First-principles data

## HfZrO₄ (hafnium zirconate) in No. 7, Y_Zr–Ta_Hf pair, polar orthorhombic phase, Hf and Zr in alternate (001) planes, charge +1, spin 1/2, about C1 symmetry, nucleus: Ta with 7 O at 1.92 to 2.26 Å, part of the defect, 4.84 Å from the atom with the most spin
hybrid DFT (HSE06) results
remark: transition-metal guests' couplings missed their lab check; a lower, rearranged state exists; the PAW potential made test molecules' isotropic parts too large; the isotropic part lacks core polarization; in a test radical the isotropic part was over 25% off the all-electron value
A_iso(¹⁸¹Ta): 0.27 MHz